LiCuIn2Se4 (I-4); HSE06+D3; ΔE_f: -0.77 eV per atom